DFT results

When LiPtInGa (F-43m, cubic) is calculated with PET-OMAD-S (machine-learned potential), the softest optical mode frequency at q = 0 (negative if unstable) is 118.6 1/cm.
We ran LDA on NaCuSe (P4/nmm, tetragonal) ([110] axis strained uniaxially by +2%) (remark: without LO-TO splitting) and found that its ω_max(Γ) is 207 1/cm.
When In5GaSe5S (P3m1, trigonal) ([1-100] axis strained uniaxially by -1.5%) is calculated with HSE06@PBE, the calculated electronic band gap is 0.94 eV.
We ran r²SCAN on TiMo (R-3m, rhombohedral) and found that its D_calc is 7.397 g cm⁻³, its average nearest-neighbor distance is 2.679 Å, its length of lattice vector a is 3.031 Å, its cell length c is 12.17 Å and its minimum nearest-neighbour distance for Mo is 2.679 Å.